Calculated properties

| compound | space group | case | functional | remark | net spin magnetic moment per cell [Bohr magnetons] | largest atomic spin magnetic moment [Bohr magnetons] |
|---|---|---|---|---|---|---|
| SnGe2Si3N8 | No. 6 | Al_Si defect (site 1 of 3), 1 out of 6 | DFT-r2SCAN | - | 1 | 0.230 |
| Mn2SmSi2 | No. 139 | Mo_Mn defect, ε_biaxial = -3%, strain plane (001) in the ordered-cell basis, Mo doping level 10% | DFT-PBEsol | - | 42.2 | 5.348 |
| MoTiBi2O8 | No. 5 | Ti_Bi (q = 0) defect (site 2 of 2), periodic cell with 24 atoms | mBJ | - | 1 | 0.740 |
| ZnCdO2 | No. 156 | N_O defect (next to 1 Cd and 3 Zn), with 25% nitrogen | RPBE | doubtful: the moment doesn't fit the electron count, so bands are partly filled on this k-mesh | 0.665 | 0.492 |
| AlGa2InO6 | No. 146 | Cd_In defect, 1 out of 4 | PBE+D3(BJ) | - | 1 | 0.123 |
| Bi2SnSb2Te7 | No. 164 | Va_Bi (q = 0) defect, periodic cell with 36 atoms | PBE0 | - | 0.999 | 0.062 |
| Ga2S2Te | I41md | As substituting for Te, 25% As | DFT-r2SCAN | - | 1 | 0.359 |
| vacancy-ordered double perovskite Rb2TeBr6 | No. 225 | Br_i (q = 0) defect, periodic cell with 36 atoms | DFT-r2SCAN | - | 1 | 0.395 |
| HfZrTi2O8 | Pm | N substituting for O (site 1 of 8), 12.5% N | DFT (LDA) | - | 1 | 0.482 |
| H12CrN4Cl2I | C2/m | neutral I-on-Cl antisite, 40-atom cell | DFT-r2SCAN | - | 6 | 2.954 |
| CrKP2S7 | No. 5 | As_S defect (site 4 of 4), with 7.14% arsenic | DFT-PBE | - | 5 | 2.590 |
| AlGa5Sb6 | No. 156 | Va_Sb (q = 0) defect (site 1 of 6), periodic cell with 36 atoms | DFT-PBE | doubtful | 0.141 | 0.014 |
| AlInPAs | No. 160 | As_i (q = 0) defect, periodic cell with 28 atoms | DFT-PBEsol | doubtful: the moment doesn't fit the electron count, so bands are partly filled on this k-mesh | 0.786 | 0.105 |
| HAlO2 | Pa-3 | N substituting for O, 1 in 16 | DFT-r2SCAN | - | 1 | 0.381 |
| Mg4HfN4 | P-43m | neutral N interstitial, 36-atom cell | DFT-PBE | - | 1 | 0.532 |
| Sc2Se2Te | - | Va_Te (q = 0) defect in a sheet, periodic cell with 35 atoms | DFT-PBE | doubtful: the moment doesn't fit the electron count, so bands are partly filled on this k-mesh | 0.755 | 0.100 |